Computed values

V2ZnAl (P4/mmm) was studied in r2SCAN meta-GGA, where its max. atomic-sphere spin moment m_s equals 1.67 Bohr magnetons.

SrAl2Sb2O7 (R32) was studied in r2SCAN meta-GGA, where its mean Sr Bader volume equals 18.5 Å3, its mean Al Bader volume equals 3.5 Å3, its mean Sb Bader volume equals 22.5 Å3 and its mean O Bader volume equals 17.6 Å3.

1T-zirconium disulphide was studied in r²SCAN+rVV10, where its S quadrupolar coupling magnitude equals 0.148 MHz and its S NQR frequency ν_NQR (highest line) equals 0.074 MHz.

rubidium dimolybdate (Ama2) was studied in r2SCAN meta-GGA, where its ΔH_f equals -2.24 eV/atom.

Within r2SCAN meta-GGA, Mg6CuAu5 (Cmmm) is found to have a CIE 1976 lightness of 95, an a* value of -1, a b* (CIELAB color) of 0.00 and a chroma C* of 1.

Within r2SCAN meta-GGA, Mg5IrPd4 (P4/mmm) is found to have an absorption cross section per particle volume (C_abs/V) for a small sphere immersed in water, 400 to 700 nm of 26 μm²/μm³ and an absorption cross section per particle volume (C_abs/V) for a small sphere immersed in water, 700 to 1350 nm of 4.2 μm²/μm³.

C20H18B2N2O12 (P-1) was studied in r²SCAN+rVV10, where its hull distance equals 205 meV/atom, its atomisation energy per atom equals 5.27 eV/atom and its ρ equals 1.68 g/cm³.

Within r2SCAN meta-GGA, Yb2AmNbO6 (Pc) is found to have a ρλ along the worst axis of 415 ×10⁻¹⁶ Ω m² and a current spin polarization of 100 %.